First-principles data

NF3 adsorbed on amorphous HfO2 with 6.7 F per nm², undissociated, 0.84 molecules/nm²; r2SCAN+rVV10 (remark: one small patch, and a learned potential made the glass; the surface is metastable, as it has a lower form; at best metastable, as a reacted form is lower in r2SCAN+rVV10); shortest bond from adsorbate N to surface Hf: 2.67 Å; largest Δd(F-N) on adsorption: -0.019 Å